We ran HSE06 on r2SCAN geometries on P substituting for C at the 90° C-core basal Shockley partial in SiC (silicon carbide) (space group P63mc) (4H polytype, Burgers vector 1/3⟨1-100⟩, line along ⟨11-20⟩, glide plane (0001), core structure: glide set, with the single-period reconstruction, one defect per 12.3 Å of line) (remark: the same calculation in r2SCAN missed its lab check in Si; the clean core has a lower form, which was corrected for; the core shifts or is rebuilt, so it depends on the defects' spacing) and found that its defect–dislocation interaction energy, attraction counted as positive, Fermi energy 0.51 eV above the valence band edge is 1.74 eV and its defect–dislocation interaction energy, attraction counted as positive, Fermi energy 2.61 eV above the valence band edge is 2.36 eV.
We ran HSE06 on r2SCAN geometries on Ge on As's site at the Ga core of the Lomer edge dislocation in GaAs (space group F-43m) (Burgers vector 1/2⟨110⟩, line along ⟨110⟩, glide plane (001), core structure: 5/7 ring, one defect per 16.0 Å of line) (remark: the same calculation in r2SCAN missed its lab check in Si; may be much too strong, as the cell's other dislocations add to the shear; includes the potential of a charged line, which depends on the cell; the crystal between the cell's cores is strongly sheared) and found that its Eb to the dislocation (q = -1, Eb > 0 attractive) is 0.31 eV.